Computed values

According to r2SCAN+rVV10, Au(O₂)Cl (C2/c) has an average volume per atom of 18.6 Å^3/atom.
At the DFT (r2SCAN) level, NbPd2 (I4/mmm) shows an average volume per atom of 15.9 Å^3/atom.
According to r2SCAN+rVV10, Rb2HgAuI6 (C2/m) has an average volume per atom of 41.1 Å^3/atom.
According to r2SCAN+rVV10, La₄BiTe₇ (P4̄m2) has an average volume per atom of 32.0 Å^3/atom.